Al(CH3)2Cl adsorbed on Al-terminated Al3Ta(110) precovered with 17.9 Ta per nm² (1.4 nm² cell) was studied in rev-vdW-DF2 (remark: a bond is so stretched that an adsorbate may be little more than its pieces; an adsorbed state may be short-lived; it may split as it lands), where its nearest surface Ta distance from adsorbate Al equals 2.66 Å, its nearest surface Ta distance from adsorbate C equals 2.50 Å, its nearest surface Ta distance from adsorbate H equals 2.22 Å, its nearest surface Ta distance from adsorbate Cl equals 2.52 Å, its longest aluminum-carbon bond length in the adsorbate equals 2.10 Å and its r(C–H) within the adsorbate equals 1.14 Å.